Simulation summary

HfTa4Nb5 in P4/mmm
functional: v2-sregTM
density of states within about 0.2 eV of the Fermi energy: 1.477 states/eV per atom

trigonal Pb5CdS6 in P-3m1, point defect Pb_S^{0} (site 2 of 3), 36-atom cell
functional: r²SCAN
mean outward displacement of first-shell atoms from the defect site: 0.133 Å
largest displacement of a host atom: 0.134 Å